First-principles data

Crystal; System; Functional; Remark; Parent bulk phase energy with the monoclinic (P21/c) bulk set to zero [meV per cation]
unsupported (110) nanosheet comprising 6 cationic layers of t-HfO2 (P42/nmc); indexed on a 3.6 × 3.6 × 5.2 Å cell, 1×2 cell, bare, held to its symmetry; PBEsol on r²SCAN+rVV10 geometries; not checked against measurements; 134.8
free-standing (001) slab of polar orthorhombic (Pca21) ZrO2 with 2 cation layers; polar axis c, bare, faces named by its polarization as cut; HSE06 on r²SCAN+rVV10 geometries; not checked against measurements; 62.7
unsupported (100) nanosheet comprising 8 cationic layers of t-Hf0.5Zr0.5O2 (P42/nmc); indexed on a 3.6 × 3.6 × 5.2 Å cell, Hf and Zr in alternate planes, with 3 × (O replaced by 2 F) on each face per 37 Å² cell; r²SCAN+rVV10; not checked against measurements; 94.5